Simulation summary

| compound | space group | case | theory | density of states within about 0.2 eV of the Fermi level [states/eV per atom] | mean Fermi velocity [10⁵ m/s] |
|---|---|---|---|---|---|
| cubic RbCs3 | Fm-3m, no. 225 | -1% (111) biaxial strain | PW91 | 0.752 | 5.678 |